Computed values

MnHf2Te4 (space group C2/m) / r2SCAN / mean distance from the Te site to its first shell of neighbours: 2.897 Å
Ge7C (space group Pmm2), (010) plane strained biaxially by +3%, remaining dimensions unchanged / PBEsol / calculated band gap: 0.00 eV
Ti10ON (space group P-1), uniaxial strain ∥ [001]: +2% / r2SCAN / density of states within about 0.4 eV of the Fermi level: 0.788 states/eV per atom / energy relative to the unstrained cell: 3.670 meV/atom / uniaxial stress, positive in tension: 3.774 GPa
V5Cu (space group P4/mmm) / PBEsol / density of states within about 0.2 eV of the Fermi level: 1.285 states/eV per atom / shear modulus (Hill average): 40.34 GPa / Young's modulus (Hill average): 113.1 GPa / elastic constant C11: 272.1 GPa / elastic constant C12: 167.1 GPa / elastic constant C13: 145.4 GPa
Fe2MnNi (space group Fm-3m), on the lattice of Fe2MnPt / PBEsol+SOC / density of states within about 0.2 eV of the Fermi level: 1.243 states/eV per atom / largest spin moment on one atom: 2.917 μB / largest orbital moment on one atom, in size: 0.086 μB
Au3In (space group Pmmn), +2.25% shear strain between [010] and [100] / LDA / density of states within about 0.2 eV of the Fermi level: 0.306 states/eV per atom
Al3Zr2Hf2 (space group P6/mmm), +2% biaxial strain parallel to (0001) / HSE06 / volume: 19.9 Å³/atom
SnFe7 (space group I4/mmm) / TASK / density of states within about 0.2 eV of the Fermi level: 0.562 states/eV per atom / spin polarisation near the Fermi level: -50.73 % / largest spin moment on one atom: 2.871 μB